Calculations on RbTmSnBr6 (P312) with r2SCAN+rVV10 yield an electron effective mass mn* (density of states) of 2.1 m_e, an effective density of states at the conduction band edge at room temperature of 7.8e+19 per cm³, an energy separation to the next conduction band of 0.14 eV, a hole effective mass mh* of 5.4 m_e, a hole DOS effective mass of 5.9 m_e and a Nv at room temperature of 3.6e+20 per cm³. Calculations on tetragonal O₆Pb₂TiZr (P4mm, No. 99) with DFT-r2SCAN yield an electron effective mass mn* (density of states) of 3.2 m_e, an effective density of states at the conduction band edge at room temperature of 1.4e+20 per cm³, an energy separation to the next conduction band of 0.11 eV, a hole effective mass mh* of 0.61 m_e, a hole DOS effective mass of 1.0 m_e and a Nv at room temperature of 2.7e+19 per cm³. Calculations on triclinic C₁₈H₂₀N₂NiO₄ (P-1, No. 2) with r2SCAN+rVV10 yield an electron effective mass mn* (density of states) of 16 m_e, an effective density of states at the conduction band edge at room temperature of 1.5e+21 per cm³, an energy separation to the next conduction band of 0.31 eV, a hole effective mass mh* of 4.8 m_e, a hole DOS effective mass of 7.2 m_e and a Nv at room temperature of 4.8e+20 per cm³. Calculations on cubic BeHg₃Te₄ (P-43m, No. 215) with r2SCAN+rVV10 yield an electron effective mass mn* (density of states) of 0.052 m_e, an effective density of states at the conduction band edge at room temperature of 2.9e+17 per cm³, an energy separation to the next conduction band of 1.02 eV, a hole effective mass mh* of 0.68 m_e, a hole DOS effective mass of 2.7 m_e and a Nv at room temperature of 1.1e+20 per cm³. With r2SCAN+rVV10, we obtain for monoclinic AsGeO₄Tl (P2₁/m, No. 11) an electron effective mass mn* (density of states) of 1.1 m_e, an effective density of states at the conduction band edge at room temperature of 2.7e+19 per cm³, an energy separation to the next conduction band of 0.00 eV, a hole effective mass mh* of 2.3 m_e, a hole DOS effective mass of 4.6 m_e and a Nv at room temperature of 2.5e+20 per cm³. With DFT-r2SCAN, we obtain for trigonal BaCoIO₆ (P312, No. 149) an electron effective mass mn* (density of states) of 3.8 m_e, an effective density of states at the conduction band edge at room temperature of 1.8e+20 per cm³, an energy separation to the next conduction band of 0.48 eV, a hole effective mass mh* of 14 m_e, a hole DOS effective mass of 18 m_e and a Nv at room temperature of 1.9e+21 per cm³. Calculations on rhombohedral C₄Mg₃O₁₂Pb (R32, No. 155) with DFT-r2SCAN yield an electron effective mass mn* (density of states) of 5.8 m_e, an effective density of states at the conduction band edge at room temperature of 3.5e+20 per cm³, an energy separation to the next conduction band of 0.00 eV, a hole effective mass mh* of 3.8 m_e, a hole DOS effective mass of 5.9 m_e and a Nv at room temperature of 3.6e+20 per cm³. Calculations on monoclinic C₂₈H₁₈Br₄CuF₂N₂O₂ (C2, No. 5) with r2SCAN+rVV10 yield an electron effective mass mn* (density of states) of 15 m_e, an effective density of states at the conduction band edge at room temperature of 1.5e+21 per cm³, a CB1–CB2 separation within the CBM spin channel of 0.93 eV, an energy separation to the opposite-spin conduction band minimum of 0.90 eV, a hole effective mass mh* of 34 m_e and a hole DOS effective mass of 10 m_e.